DFT results

Q: What does r²SCAN shifted to the HSE06 gap give for Am1 B2 O6 Sc1 (R-3, No. 148)?
A: The lowest photon energy with direct absorption coefficient α_dir ≥ 1 μm⁻¹ is 3.29 eV, the theoretical blueshift of the absorption onset from the bandgap is 0.15 eV, the lowest photon energy with direct absorption coefficient α_dir ≥ 10 μm⁻¹ is 5.61 eV, the direct optical absorption coefficient α at λ = 589 nm is 0.00 per μm and the maximum theoretical PV efficiency for a 0.5-micrometer-thick absorber (direct absorption only) is 1.7 %.

Task: estimate the DFT (r2SCAN) result for Sc6AsP3S2 (C2/m).
Answer: C11 219 GPa, C12 39.5 GPa, C13 42.7 GPa, C22 192 GPa, C23 73.4 GPa and C33 186 GPa

Q: What does hybrid DFT (HSE06) give for Na1 Se2 Yb1 (P6_3/mmc, No. 194)?
A: The highest Yb on-site moment magnitude within atom-centered spheres is 0.96 Bohr magnetons.

Task: estimate the DFT (r2SCAN) result for Ag2MgAlS4 (I-4).
Answer: S atomic magnetic moment μ(S) 0.10 Bohr magnetons

Task: estimate the DFT (r2SCAN) result for B2 Ni8 V1 (C2/m, No. 12).
Answer: ΔH_f -0.2 eV per atom

Q: What does DFT (r2SCAN) give for F8 Ra2 Tc1 (C2/m, No. 12)?
A: The N_v at 300 K is 2.2e+21 cm^-3, the E(VB) − E(VB−1) in the spin channel of the valence-band maximum is 0.01 eV and the energy distance to the opposite-spin VBM is 1.50 eV.

Task: estimate the DFT (r2SCAN) result for Cd1 F10 Sr4 (I4/m, No. 87).
Answer: VB1–VB2 splitting 0.00 eV

Task: estimate the r²SCAN+rVV10 result for K4 Se6 Si1 Sn1 (P1, No. 1).
Answer: theoretical band gap 2.3 eV

Task: estimate the hybrid DFT (HSE06) result for Ca2 Ge7 Ni12 (P-6, No. 174).
Answer: theoretical band gap 0.0 eV

Q: What does r²SCAN+rVV10 give for Br6 Cs1 Rb3 Tl2 (C2/m, No. 12)?
A: The atomic volume is 40 Å^3/atom.

Task: estimate the r²SCAN+rVV10 result for 2H-TaS2 (P63/mmc).
Answer: m_e* (∥ ab) 1.7 m0 and electron effective mass along c 32 m0

Task: estimate the r²SCAN+U result for Sr4CuMn2O9 (P1).
Answer: atomic volume 13 Å^3/atom

Q: What does r²SCAN+rVV10 give for Br4 Cs1 Sc1 (C2/c, No. 15)?
A: The average Bader charge of Cs is 0.87 e, the average Bader charge of Sc is 1.92 e and the average Bader charge of Br is -0.70 e.

Task: estimate the r²SCAN+rVV10 result for Bi2Po2Se (R-3m).
Answer: m_h (∥ ab) 0.15 m0 and m_h* along c 0.087 m0

Task: estimate the DFT (r2SCAN) result for As4 Ce3 Cu4 O2 (I4/mmm, No. 139).
Answer: shortest Ce–O bond length 2.35 angstrom, shortest Cu–As bond length 2.42 angstrom and shortest Ce–As bond length 3.13 angstrom

Q: What does r²SCAN+rVV10 give for C16H12MnN2O4 (P-1, No. 2)?
A: The E(VB) − E(VB−1) in the spin channel of the valence-band maximum is 0.10 eV.

Q: What does DFT (r2SCAN) give for Ag1 Ca1 Cu1 Si2 (I-4m2, No. 119)?
A: The atomic volume is 18 Å^3/atom.

Q: What does DFT (r2SCAN) give for Si2 U3 (P4/mbm, No. 127)?
A: The product of resistivity and electron mean free path along the least favourable axis is 35.9 ×10⁻¹⁶ Ω m².

Task: estimate the r²SCAN+rVV10 result for C4H16N10O6Se (P-1).
Answer: electron DOS effective mass 1.5 m0, N_c at 300 K 4.6e+19 cm^-3, energy separation to the next conduction band 0.02 eV, hole effective mass 4.1 m0, effective hole mass for density of states calculations 3.8 m0 and N_v at 300 K 1.9e+20 cm^-3

Task: estimate the DFT (r2SCAN) result for Mn4 V1 W1 (F-43m, No. 216).
Answer: C11 272 GPa, C12 74.8 GPa and C44 118 GPa

Q: What does r²SCAN+U give for Fe1 La1 O4 (P-1, No. 2)?
A: The K/G is 2.53, the speed of sound (longitudinal) is 5.61 km s⁻¹, the transverse sound velocity is 2.86 km s⁻¹, the Debye-averaged speed of sound is 3.20 km s⁻¹, the characteristic Debye temperature Θ is 405 K and the κ_ph,min is 1.1 W/m·K.

Q: What does DFT (r2SCAN) give for Fe3 V1 (Fm-3m, No. 225)?
A: The V 3d contribution to N(E_F) in states per eV per V atom is 0.60 and the Fe 3d contribution to N(E_F) in states per eV per Fe atom is 0.30.

Task: estimate the DFT (r2SCAN) result for Al1 Pt6 Sc5 (Immm, No. 71).
Answer: width of the photon-energy range with hyperbolic dispersion 0.00 eV and mean imaginary part of the interband dielectric function from 800 to 2500 nm 27

Task: estimate the DFT (r2SCAN) result for Cd1 O3 Zn2 (Cc, No. 9).
Answer: average QTAIM atomic volume of Cd 16.5 Å³, average QTAIM atomic volume of Zn 10.7 Å³ and average QTAIM atomic volume of O 13.5 Å³

Task: estimate the DFT (r2SCAN) result for Ca2 Ga4 Ni3 (Fmmm, No. 69).
Answer: shortest Ni–Ga bond length 2.42 angstrom and shortest Ca–Ga bond length 2.99 angstrom

Task: estimate the DFT (r2SCAN) result for Zr5NbFe4 (P4/mmm).
Answer: fractional change in magnetic moment per fractional change in volume 3.31 and hydrostatic bulk modulus 122 GPa

Task: estimate the DFT (r2SCAN) result for Sc5Pt4Au (P4/mmm).
Answer: width of the photon-energy range with hyperbolic dispersion 0.00 eV and mean imaginary part of the interband dielectric function from 800 to 2500 nm 13

Task: estimate the r²SCAN+rVV10 result for C20H16N2O (P-1, No. 2).
Answer: atomic volume 9 Å^3/atom

Task: estimate the r²SCAN+rVV10 result for TlSnSbBr6 (P42nm).
Answer: magnitude of the Sb quadrupole coupling constant 57.1 MHz and highest NQR transition frequency for Sb 16.5 MHz

Q: What does r²SCAN+U give for Mn1 O3 Zr1 (R3c, No. 161)?
A: The shear modulus G is 74.9 GPa, the Young's modulus is 197 GPa, the Poisson's ratio is 0.31, the ρ is 5.28 g/cm³, the hydrostatic bulk modulus is 174 GPa and the Ranganathan–Ostoja-Starzewski anisotropy index is 0.05.

Task: estimate the DFT (r2SCAN) result for Al3 Au4 Cu1 Sr2 (P-4m2, No. 115).
Answer: real part of the dielectric constant at a wavelength of 633 nm -15 and imaginary relative permittivity (2nk) at 633 nm 14

Q: What does DFT (r2SCAN) give for VFe4Co (P4/mmm)?
A: The colour parameter L* is 78, the a* value is 1, the colour coordinate b* is 0.00 and the metric chroma C*_ab is 1.